First-principles data

1. praseodymium chromium thorium nitride PrCrThN₃ in Imm2, No. 44: r2SCAN+rVV10 (remark: 4f levels left out) calculated band gap Eg 0.0 eV
2. intermetallic Hf₃MoZn₂ in Fd3̄m, No. 227: r²SCAN total magnetic moment per atom 0.0 μB per atom